Simulation summary

Within LDA+U, CrF6InSn (space group P3) is found to have a largest local magnetic moment (spin contribution) of 2.824 μ_B.
Within HSE06, the Fr2Ni3S4 (110) surface (space group Fmmm) (7.6 Å thin film) is found to have a largest local magnetic moment (spin contribution) of 0.805 μ_B.
the D019 Co3Pt (0001) surface (8.2 Å thin film) was studied in LDA, where its largest local magnetic moment (spin contribution) equals 1.758 μ_B.
TiTaNb2Co8 (space group P-4m2) was studied in PBEsol (remark: doubtful), where its largest local magnetic moment (spin contribution) equals 0.285 μ_B.
Within PBEsol, Nb substituting for Bi in Ba2BiTaO6 (space group R-3) (1 in 4) (remark: doubtful: two programs disagree under PBEsol) is found to have a largest local magnetic moment (spin contribution) of 0.875 μ_B.
the FeMnSnTa (110) surface (space group F-43m) (6.4 Å thin film) was studied in PBEsol, where its largest local magnetic moment (spin contribution) equals 2.713 μ_B.
Within PBEsol, Ru substituting for Sn in α-PbO2-type SnO2 (space group Pbcn) (1 in 8) (remark: doubtful: differences from other cells or methods may come from unequal k-meshes, smearings or other settings) is found to have a largest local magnetic moment (spin contribution) of 1.206 μ_B.
Within HSE06, La3NdS4F4 (space group I4mm) is found to have a largest local magnetic moment (spin contribution) of 2.845 μ_B.
the wolframite-type iron tungstate (001) surface (4.9 Å thin film) was studied in HSE06, where its largest local magnetic moment (spin contribution) equals 3.421 μ_B.
Within r2SCAN, Al7CoPd4 (space group Fd-3m) (distant dopant pair) is found to have a largest local magnetic moment (spin contribution) of 1.993 μ_B.
Within r2SCAN+rVV10, the NiO3Pt (11-20) surface (space group R-3) (10.3 Å thin film) (remark: not the ground state; doubtful: the run may have ended in a false, metastable or unconverged electronic or spin state) is found to have a largest local magnetic moment (spin contribution) of 1.617 μ_B.
Within PBEsol+SOC, elpasolite Cl6Cs2NaU (remark: doubtful: the moment doesn't fit the electron count, so bands are partly filled on this k-mesh) is found to have a largest local magnetic moment (spin contribution) of 2.472 μ_B and a maximum on-site orbital magnetic moment (absolute value) of 4.370 μ_B.
Within HSEsol, a (010) film of Ca2MnO4 (about 14 Å thick (on the ordered crystal's own axes), with Pb for the outermost Ca) is found to have a largest local magnetic moment (spin contribution) of 2.836 μ_B.
BaRuSbO6 (space group P312) was studied in r2SCAN, where its largest local magnetic moment (spin contribution) equals 2.048 μ_B.
Within TASK, FeLa2LiO6 (space group R-3) (remark: not the ground state) is found to have a largest local magnetic moment (spin contribution) of 2.794 μ_B.
Within r2SCAN+rVV10, Ca2N2Ni (space group I4/mmm) is found to have a largest local magnetic moment (spin contribution) of 1.121 μ_B.
Within r2SCAN, a Se dopant on a Cl site (Se_Cl) in Br2ClHK4 (space group P2/m) (1-in-4 replacement) (remark: doubtful: differences from other cells or methods may come from unequal k-meshes, smearings or other settings) is found to have a largest local magnetic moment (spin contribution) of 0.791 μ_B.
Within HISS, the BaCrO4Sr (010) surface (space group P2_1/m) (8.7 Å thin film) is found to have a largest local magnetic moment (spin contribution) of 1.637 μ_B.
Within MS-PBEl, CsKUBr6 (space group F-43m) is found to have a largest local magnetic moment (spin contribution) of 2.058 μ_B.
Rb2MnHgCl6 (space group I4/mmm) was studied in r2SCAN (remark: not the ground state), where its largest local magnetic moment (spin contribution) equals 4.504 μ_B.
MgO3V (space group Cmcm) was studied in mBEEF, where its largest local magnetic moment (spin contribution) equals 1.085 μ_B.
A neutral vacant O site (Va_O) (next to 1 Ir) in IrK2O4 (space group C2/m) (cell size N_atoms = 28) was studied in PBEsol (remark: doubtful: differences from other cells or methods may come from unequal k-meshes, smearings or other settings), where its largest local magnetic moment (spin contribution) equals 0.612 μ_B.
americium oxychloride (AmOCl) (space group P4/nmm) was studied in PBEsol+SOC, where its largest local magnetic moment (spin contribution) equals 5.627 μ_B and its maximum on-site orbital magnetic moment (absolute value) equals 1.742 μ_B.
Within r2SCAN, a P dopant on a Se site (P_Se) (site 2 of 5) in a sheet of ordered W0.4Mo0.6Se2 (1-in-20 replacement) (remark: doubtful: the result may have an error that comes from the set-up or the analysis) is found to have a largest local magnetic moment (spin contribution) of 0.263 μ_B.